{"compound": "CdCu2Sr2O2S2", "space_group": "I4/mmm", "method": "DFT (PBEsol)", "lowest optical phonon frequency at Γ (imaginary shown as negative) [1/cm]": -50.05}
{"compound": "HfSi2GeO8", "space_group": "Immm", "method": "DFT (PBEsol)", "lowest optical phonon frequency at Γ (imaginary shown as negative) [1/cm]": 27.41, "average electronic part of the relative permittivity": 4.272, "direction-averaged lattice contribution to the thermal conductivity at room temperature [W/(m·K)]": 8.496, "average κ_L at room temperature (isotopically pure) [W/(m·K)]": 8.567, "long-wavelength refractive index n_∞ averaged over polarisation directions": 2.067}